Simulation summary

When Na substituting for Ba in Ba3NiO4 [R-3c] (1 in 12) is calculated with DFT-r2SCAN, the M_tot per cell is 9 μB and the largest single-site spin moment (m_max) is 1.548 μB.
We ran PET-OMat-S (machine-learned potential) on Co2Fe3Ni2 [R3m] and found that its volume is 11.2 Å³ per atom.
We ran HSE12 on the (101) surface of Co2Pt3Cu [P4/mmm] (10.4 Å film) (remark: doubtful: it includes the strain energy of another functional's geometry) and found that its E_surf is 1.84 J m⁻².
We ran DFT-PBEsol on Al6Co5Fe [Cmmm] and found that its lowest Γ-point phonon frequency excluding acoustic modes (imaginary reported as negative) is 168.7 cm^-1.
We ran DFT (LDA) on a (110)-oriented Hf2NiTa surface [P4/mmm] (8.8 Å thin film) and found that its density of states within about 0.2 eV of the Fermi energy is 1.246 states/eV per atom.
We ran DFT (LDA) on Ga_Sn (site 2 of 2) in BiO6Sn2Ta [R3] (1 of 8 replaced) (remark: doubtful: it includes the strain energy of another functional's geometry) and found that its substitutional energy is 0.81 eV.
We ran DFT (LDA) on a (10-10)-oriented LiRhSe2 surface [P-3m1] (16.3 Å thin film) and found that its calculated VBM–CBM gap is 0.00 eV.
When a (010)-oriented Mg2O3Zn surface [Ama2] (11.9 Å thin film) is calculated with r²SCAN+D3(BJ)-ATM, the calculated VBM–CBM gap is 2.59 eV.
When a (100)-oriented MgSe2Zn surface [Pmn21] (10.2 Å thin film) is calculated with HSEsol, the electron affinity (EA) is 3.41 eV.
We ran WC on tetragonal BCr2 and found that its density of states within about 0.4 eV of the Fermi energy is 0.831 states/eV per atom.
When Li_Ag (site 3 of 5) in Ag5PdSn2 [P3m1] (x_Li = 20%) is calculated with r²SCAN-L, the density of states within about 0.4 eV of the Fermi energy is 0.331 states/eV per atom.
We ran DFT (LDA) on BiGaSe2Te [P3m1] and found that its density of states within about 0.4 eV of the Fermi energy is 0.140 states/eV per atom.
We ran DFT-r2SCAN on a (10-11)-oriented Fe6Nb7 μ phase surface (12.6 Å thin film) and found that its density of states within about 0.2 eV of the Fermi energy is 0.919 states/eV per atom, its spin polarization ratio near the Fermi energy is 3.06 % and its largest single-site spin moment (m_max) is 3.077 μB.
We ran DFT-r2SCAN on a (001)-oriented SeZn surface [Pmmn] (8.0 Å thin film) and found that its E_surf is 1.10 J m⁻². In the lab, SeZn (F-43m) shows a surface energy of 0.6 J/m² ((110) face, fracture energy, fracture experiments).
When a neutral Zn vacancy (site 1 of 3) in Pd4AuZn5 [P4/mmm] (40-atom cell) is calculated with DFT-r2SCAN, the density of states within about 0.4 eV of the Fermi energy is 0.253 states/eV per atom.
When a (110)-oriented Lu2O7Zr2 surface [C2/m] (10.9 Å thin film) is calculated with EV93, the electron affinity (EA) is 2.19 eV.
When a (100)-oriented AgCuSr surface [I-4m2] (6.4 Å thin film) is calculated with PET-MAD-S 1.6 (machine-learned potential), the E_surf is 0.82 J m⁻².
We ran MACE-MPA-0 (machine-learned potential) on As2IrLaRh [P4/nmm] and found that its enthalpy of formation is -0.91 eV atom⁻¹.
When Pt2RbS3 [R-3m] is calculated with DFT-r2SCAN, the effective mass of electrons is 0.50 m0.
When a (10-10)-oriented BaGa2Ni surface [R-3m] (6.0 Å thin film) is calculated with WC (remark: doubtful: it includes the strain energy of another functional's geometry), the E_surf is 1.18 J m⁻².
We ran DFT-PBEsol on Si_Bi in Al2BiLaO6 [Imm2] (1 of 4 replaced) and found that its M_tot per cell is 1 μB.
We ran r²SCAN+SOC on Cu substituting for Ag (next to 10 Ag and 2 Sn) in Ag5Sn [R32] (1 in 20) and found that its density of states within about 0.4 eV of the Fermi energy is 0.272 states/eV per atom.
We ran DFT-PBEsol on neutral Vac_W in NbW [P4/nmm] (32 atoms per supercell) and found that its density of states within about 0.4 eV of the Fermi energy is 0.724 states/eV per atom.
When La2Cu4GeSb3 [P-4m2] is calculated with DFT (LDA), the density of states within about 0.4 eV of the Fermi energy is 0.219 states/eV per atom.